Task: estimate the PET-MAD-S 1.6 (machine-learned potential) result for tetragonal Mg4ZnIn5 (101) (space group P4/mmm, tetragonal) (12.6 Å thick film).
Answer: surface energy 0.61 J/m2

Q: What does r2SCAN+SOC give for Sc substituting for Al (6-fold site) in Pt2Al3 (space group P-3m1) (1 in 18)?
A: The density of states within about 0.4 eV of the Fermi level is 0.202 states/eV per atom.

Q: What does PBEsol give for silver-site magnesium (10-fold site) in orthorhombic Ba5Ag3 (space group Fmmm, orthorhombic) (1 out of 12)?
A: The lattice constant a is 12.35 Å, the lattice constant b is 12.36 Å, the lattice constant c is 16.37 Å, the mean distance from the doped site to its 10 nearest neighbours is 3.842 Å and the change in volume per atom is 1.775 %.

Task: estimate the HSE06 result for the (110) surface of PdNi2Sn4 (space group C2/m) (3.9 Å film).
Answer: computed band gap 0.00 eV

Task: estimate the PET-OMat-S (machine-learned potential) result for tantalum-site gadolinium in orthorhombic Ta2O5 (space group Cmmm, orthorhombic) (1 out of 12).
Answer: substitution energy 3.12 eV

Task: estimate the SCAN+rVV10 result for carbon-site silicon in cubic Ta3Al2C (space group P4_132, cubic) (1 out of 4).
Answer: substitution energy 2.63 eV

Task: estimate the HSE06 result for Ti6NbBi (space group Amm2).
Answer: elastic Debye temperature 325.3 K

Q: What does HSE06 give for half-Heusler NaCdAs (110) (4.6 Å thick film) (remark: doubtful: it includes the strain energy of another functional's geometry)?
A: The surface energy is 0.29 J/m2.